DFT results

When H2 adsorbed on TiN(111), with a full layer of O in the places of the next N, and H on one O in three, carrying the product of O-H* + CoCp(CO)2 → O-Co(CO)2* + CpH (0.93 nm² supercell) is calculated with optB88-vdW//r2SCAN+rVV10 (remark: not checked against measurements; includes a rearrangement of the surface; the precursor's own reaction is doubtful), the E$_{ads}$ of the molecule (negative = bound) is -0.23 eV.

We ran r2SCAN+rVV10 on the reaction Ru(PhEt)(Et-chd) → Ru(PhEt)* + Et-chd (Ru(PhEt)(Et-chd) = (1-ethyl-1,4-cyclohexadiene)(ethylbenzene)ruthenium) on amorphous SiO$_2$ bearing 4.1 fluorine atoms per square nanometer (1.45 nm² supercell) (remark: this method missed its lab check on barriers; a higher saddle may lie on the way; a lower path may exist; a structure isn't fully relaxed; an unconfirmed saddle; one patch of a glass that a learned potential made; the slab has a lower form) and found that its transition-state level, with the zero of energy at the separated reactants is 1.19 eV.

When the reaction F* + MoOCl4 → Cl* + MoOFCl3 on amorphous HfO$_2$ bearing 6.7 fluorine atoms per square nanometer (1.19 nm² supercell, gas pressure 10 Pa) is calculated with transition-state theory on HSE06-D3(BJ)//r2SCAN+rVV10 (remark: r2SCAN+rVV10 missed its lab check on sticking probabilities; one patch of a glass that a learned potential made; the slab has a lower form; with estimated vibrations), the base-10 logarithm of the per-site net rate in s⁻¹ at 150 °C, assuming no competing reactions is -2.8, the base-10 logarithm of the per-site net rate in s⁻¹ at 250 °C, assuming no competing reactions is 0.3, the base-10 logarithm of the per-site net rate in s⁻¹ at 350 °C, assuming no competing reactions is 2.2 and the base-10 logarithm of the per-site net rate in s⁻¹ at 450 °C, assuming no competing reactions is 2.1.